{"formula": "zinc-blende SiGe", "case": "Ge vacancy adjacent to a B-on-Si substitution, an ordered alloy, net spin 0 μB at charge -1 and 1 μB at charge -2", "xc": "DD-r2SCAN", "remark": "the same atoms are lower as another defect; the spin is unsure; the pair isn't bound at some charges; such values missed their lab check", "ΔE_rel at q = -1, initial geometry q = -2 [eV]": 0.21, "Huang–Rhys factor in charge state -1, starting from the geometry of charge state -2": 16, "energy of the effective phonon mode at charge -1, 1D configuration coordinate for the -1/-2 transition [meV]": 13, "ΔE_rel at q = -2, initial geometry q = -1 [eV]": 0.16, "Huang–Rhys factor in charge state -2, starting from the geometry of charge state -1": 17, "energy of the effective phonon mode at charge -2, 1D configuration coordinate for the -1/-2 transition [meV]": 9}